Computed values

Q: What does r2SCAN give for tetragonal ZnCdBr₄ in I4₁cd?
A: The bulk modulus is 7 GPa.

Task: estimate the r2SCAN result for tetragonal CaLiN₄ in P4/mmm.
Answer: bulk modulus 73 GPa

Q: What does r2SCAN give for orthorhombic Be₃ZnTe₄ in Pmn2₁?
A: The bulk modulus is 56 GPa.

Task: estimate the r2SCAN+rVV10 result for tetragonal LiBTe₂ in I4̄2d.
Answer: bulk modulus 44 GPa

Q: What does r2SCAN+U+rVV10 give for orthorhombic Cu₂SrO₃ in Cmmm?
A: The bulk modulus is 113 GPa.

Q: What does r2SCAN+rVV10 give for rhombohedral Al₂GaP₃ in R3m?
A: The bulk modulus is 91 GPa.

Q: What does r2SCAN give for CsBaSb in P-62m?
A: The bulk modulus is 18 GPa.

Q: What does r2SCAN give for cubic Co₂FeMg in Fm3̄m?
A: The bulk modulus is 139 GPa.

Q: What does r2SCAN+U give for Cu3Ti2Nb2O12 in Pn-3?
A: The bulk modulus is 229 GPa.

Task: estimate the r2SCAN+rVV10 result for W4Al3B4 in Immm.
Answer: bulk modulus 261 GPa

Q: What does r2SCAN give for tetragonal Ga₄Sb₃P in I4̄2m?
A: The bulk modulus is 60 GPa.

Task: estimate the PBEsol result for cubic Ag₃MgY₄ in Im3̄m.
Answer: bulk modulus 67 GPa